Computed values

formula & functional & result \\
\hline
In_1 on clean NiAl(110) & r2SCAN+rVV10 & d$_{TS}$(ad–Ni), shortest, lowest-barrier hop 2.54 Å; height above the topmost atom of the clean surface at the saddle point of the lowest-barrier hop 2.40 Å; net atomic charge from Bader analysis at the saddle of the easiest hop 0.36 e; magnitude of the Hirshfeld atomic spin population N↑ − N↓ of the adatom at the easiest hop's saddle point 0.00 μ_B \\
single Ag adatom at an A step (with a square microfacet) of Ni(111) & RPBE & nearest-neighbour distance to Ni at the foot of the step 2.67 Å; AIM atomic charge at the step's foot 0.01 e; magnitude of the Hirshfeld spin moment at the step's foot 0.03 μ_B \\